Calculated properties

Task: estimate the r2SCAN meta-GGA result for monoclinic Al3GaNPAs2 in Cm.
Answer: bulk modulus B 99 GPa

Q: What does DFT-LDA give for cubic ordered Ba0.75Ca0.25O in Pm-3m?
A: The bulk modulus B is 91 GPa.